rMS-RPBEl predicts that a (10-10) film of La3CoAl3Si2 (about 12 Å thick (on the ordered crystal's own axes), with Sc for the outermost La) has a density of states within about 0.2 eV of the Fermi level of 0.535 states/eV per atom.
HSE06 predicts that the (101) surface of Fe5Ir in P4/mmm (10.7 Å film) has a density of states within about 0.2 eV of the Fermi level of 0.360 states/eV per atom, a spin polarisation near the Fermi level of -29.04 % and a largest spin moment on one atom of 3.400 μB.
BLYP gives the (110) face of tetragonal Sc3TiIr4 in P4/mmm (8.7 Å film) a density of states within about 0.2 eV of the Fermi level of 0.708 states/eV per atom.
MS-PBEl gives rhombohedral titanium(I) fluoride in R-3m a density of states within about 0.2 eV of the Fermi level of 0.325 states/eV per atom and a mean Fermi velocity of 1.676 10⁵ m/s.
PBEsol predicts that hexagonal BaPdIn in P-62m has a density of states within about 0.2 eV of the Fermi level of 0.645 states/eV per atom, a shear modulus (Hill average) of 19.22 GPa, a Young's modulus (Hill average) of 51.32 GPa, an elastic constant C11 of 67.28 GPa, an elastic constant C12 of 33.49 GPa and an elastic constant C13 of 49.92 GPa.
r²SCAN gives the (010) surface of Zr2NiSi2 in C2/m (5.8 Å film) a density of states within about 0.2 eV of the Fermi level of 0.807 states/eV per atom.
BLYP predicts that monoclinic La2PdZn in P21/m has a density of states within about 0.2 eV of the Fermi level of 0.967 states/eV per atom.
LDA predicts that orthorhombic BaMg5Ga2 in Immm has a density of states within about 0.2 eV of the Fermi level of 0.424 states/eV per atom.
PBEsol gives the (010) face of orthorhombic vanadium(IV) oxide in Cmcm (10.4 Å film) a density of states within about 0.2 eV of the Fermi level of 0.485 states/eV per atom, a spin polarisation near the Fermi level of 99.98 % and a largest spin moment on one atom of 1.274 μB.
r²SCAN predicts that the (100) surface of CaY2O2 in I4/mmm (9.7 Å film) (remark: doubtful) has a density of states within about 0.2 eV of the Fermi level of 0.591 states/eV per atom.
r²SCAN gives the (100) surface of IrGe in Pnma (8.3 Å film) a density of states within about 0.2 eV of the Fermi level of 0.627 states/eV per atom.
TM gives cubic CoFe in Pm-3m a density of states within about 0.2 eV of the Fermi level of 0.687 states/eV per atom, a mean Fermi velocity of 3.807 10⁵ m/s, a spin polarisation near the Fermi level of -58.13 % and a largest spin moment on one atom of 2.776 μB. In experiments on CoFe (Pm-3m), the ordered moment is 2.9 μB (for Fe, ordered alloy, neutron diffraction and magnetometer).
BLYP predicts that the (101) surface of Hf4SiP in P4/mcc (8.1 Å film) has a density of states within about 0.2 eV of the Fermi level of 0.698 states/eV per atom.
MS1 gives the (111) face of cubic MoZn3 in Pm-3m (11.0 Å film) a density of states within about 0.2 eV of the Fermi level of 0.530 states/eV per atom.
r2SCAN+SOC predicts that the (110) surface of Ti2NbCN2 in I4mm (8.6 Å film) has a density of states within about 0.2 eV of the Fermi level of 0.379 states/eV per atom.
HSE06 gives the (100) surface of MgSc2Pt2 in P4/mbm (14.9 Å film) (remark: doubtful) a density of states within about 0.2 eV of the Fermi level of 0.525 states/eV per atom.